## Ga6S7 in P3m1
a fit to the RPA's screening (on r2SCAN's bands) results
reciprocal screening length: 1.23 Å⁻¹

## CdIn4I2Br4 in P4/mnc
a fit to the RPA's screening (on r2SCAN's bands) results
reciprocal screening length: 1.15 Å⁻¹

## Li4MgP2 in R3m
a fit to the RPA's screening (on r2SCAN's bands) results
reciprocal screening length: 1.17 Å⁻¹

## GeTe in P63mc
a fit to the RPA's screening (on r2SCAN's bands) results
reciprocal screening length: 1.08 Å⁻¹

## CuZnPS4 in I-4
a fit to the RPA's screening (on r2SCAN's bands) results
reciprocal screening length: 1.27 Å⁻¹

## Ga2SnI4 in C2/m
a fit to the RPA's screening (on r2SCAN's bands) results
reciprocal screening length: 1.10 Å⁻¹

## InGa2Se2S in P1
a fit to the RPA's screening (on r2SCAN's bands) results
reciprocal screening length: 1.20 Å⁻¹

## PbBrCl3 in P-1
a fit to the RPA's screening (on r2SCAN's bands) results
reciprocal screening length: 1.20 Å⁻¹

## K2ZnGeS4 in I-4
a fit to the RPA's screening (on r2SCAN's bands) results
reciprocal screening length: 1.21 Å⁻¹

## 2H β-GaSe
a fit to the RPA's screening (on r2SCAN's bands) results
reciprocal screening length: 1.19 Å⁻¹

## Zn2SeBr2 in P-4m2
a fit to the RPA's screening (on r2SCAN's bands) results
reciprocal screening length: 1.21 Å⁻¹

## Cs4K2(O2)3 in Immm
a fit to the RPA's screening (on r2SCAN's bands) results
reciprocal screening length: 1.27 Å⁻¹